Computed values

Crystal  Space group  Case  Functional  Remark  Result
CaNi4Sb2  P42/mnm  neutral Ni vacancy, 28-atom cell  r²SCAN  -  mean outward shift of the defect site's first shell of neighbours -0.006 Å; largest shift of a host atom 0.163 Å
WRh3  P6_3/mmc, hexagonal  (10-11) face, film 6.4 angstroms in thickness  r²SCAN+SOC  -  computed band gap 0.00 eV
TaW3S7Se  Cm, monoclinic  neutral native W interstitial (W(i)), calculated in a cell of 24 atoms  GFN1-xTB (tight binding)  doubtful: the average over energy may be far from the value at the Fermi level itself, and can even change the other way  density of states within about 0.4 eV of the Fermi level 0.256 states/eV per atom
MnTiVS4  Cm, monoclinic  (010) face, film 4.9 angstroms in thickness  GGA-PBEsol  -  net moment 0.29 μB per atom
MoAl  P4/nmm  (100) surface, 4.8 Å film  GGA-PBEsol  -  surface energy 2.80 J/m²
Rb2MnI6  Fm-3m, cubic  (111) face, film 12.8 angstroms in thickness  r²SCAN  -  mean distance to the nearest neighbour 2.974 Å; distance between the film's outermost nuclei 9.708 Å; shortest distance between two atoms 2.707 Å
LiTlPb2O6  R3, rhombohedral  substitutional In on the Pb site (In(Pb)) (site 2 of 2), 1 of 8 replaced  GGA-PBEsol  -  net spin moment of the cell 1 μB; largest spin moment on one atom 0.121 μB
CuIn4  C2/m, monoclinic  neutral Cu vacancy (V(Cu)), calculated in a cell of 30 atoms  GGA-PBEsol  -  density of states within about 0.4 eV of the Fermi level 0.421 states/eV per atom
δ-AuSn  -  substitutional Mo on the Au site (Mo(Au)), 1 of 16 replaced  r²SCAN  -  density of states within about 0.4 eV of the Fermi level 0.427 states/eV per atom
Mo2C  P-31m, trigonal  substitutional Co on the Mo site (Co(Mo)), 1 of 18 replaced  HSE  -  substitution energy 1.63 eV
Ga3AlSeTe5  Cm, monoclinic  (010) face, film 4.1 angstroms in thickness  GAM  -  ionization potential 5.29 eV
Sc9In3O2  P-3m1, trigonal  substitutional S on the O site (S(O)), 1 of 4 replaced  GGA-PBEsol  -  density of states within about 0.4 eV of the Fermi level 0.874 states/eV per atom